Computed values

formula	symmetry	system	functional	remark	result
Cu2HgSnS2Se2	Fmm2	-	DFT (LDA)	doubtful: it includes the strain energy of another functional's geometry	E_form -0.31 eV per atom
TiPdZn2	Imm2	-	r2SCAN+D3(BJ)	-	mean atomic volume 14.2 Å³/atom
Rb2AgInI4	P2/m	-	DD-r2SCANH	-	calculated bandgap 3.94 eV
Cd3Zn3SeTe5	P3m1	at 1.5 GPa	MACE-MPA-0 (machine-learned potential)	without LO-TO splitting	highest optical phonon frequency at Γ 209 cm⁻¹
Mg2Zn3Se3TeS	Cm	-	DFT-HSE06	-	mean atomic volume 24.8 Å³/atom
Ba4Cu2Sb3P	Cm	-	DFT-PBEsol	-	calculated bandgap 0.00 eV
tetragonal SrC2	I4/mmm	+2.4% biaxial strain in the (110) plane	DFT-HSE06	-	strain along the (110) plane normal -0.901 %
Ni4In5Sn3	P-43m	-	DFT-PBEsol	-	bulk modulus B 95 GPa
Ni6Ge2Si	P-62m	-	DFT-HSE06	-	near-Fermi-level density of states (DOS, window half-width ≈ 0.2 eV) 0.205 states/eV per atom
ZnPtH6	R-3	-	DFT-HSE06	-	mean atomic volume 8.6 Å³/atom
B4PAs2Sb	Pmm2	ε_biax = +0.5% in the (100) plane	DFT-HSE06	-	calculated bandgap 1.28 eV
Hf2IrNi3	R-3m	-	HISS	-	calculated bandgap 0.00 eV